Computed values

We ran HISS on amorphous gallium zinc oxide (Ga:Zn = 5:1) with self-trapped holes forming a peroxide defect of charge +2 (within a few Å of an O site at EV, initially d(O–Ga) = 1.81 Å and d(O–Zn) = 1.88, 1.96 Å, EF = EC, vs. pristine film) (remark: a learned potential made the glass; not checked against measurements, and a related check on crystals missed; one site in one model) and found that its formation energy in charge state +2 is 6.56 eV.
We ran DFT (r2SCAN) on O interstitial in an amorphous In-Zn mixed oxide (In:Zn = 1:1 by moles of metal) (at a site where it rests at charge 0 as a peroxide ion, with O bonded to Zn at 1.99 Å, Zn at 2.16 Å, In at 2.21 Å, and O bonded to Zn at 2.12 Å, Zn at 2.19 Å, In at 2.30 Å, Fermi level at the conduction band minimum, against ½O2) (remark: a learned potential made the glass; not checked against measurements, and a related check on crystals missed; a single hole may be bound too weakly; one site in one model) and found that its formation energy in charge state -1 is 0.44 eV.